Simulation summary

Li6CSe (P-6m2, #187) | MACE-MPA-0 (machine-learned potential) | formation energy: -0.26 eV per atom
MgCuO2 (P4mm, #99) | rev-vdW-DF2 | formation energy: -1.56 eV per atom
TiNbGe2 (Cmmm) | PET-OMat-S (machine-learned potential) | formation energy: -0.33 eV per atom
NaBiSe2 (Imma, #74) | PET-OMat-S (machine-learned potential) | formation energy: -0.67 eV per atom